Simulation summary

GaLiMg6(001) slab [Amm2]
functional: the study of adsorption in HSE06+D4 (starting from r²SCAN's structures)
Cl* adsorption energy ΔE_ads (hybrid DFT, HSE06+D4): -2.107 eV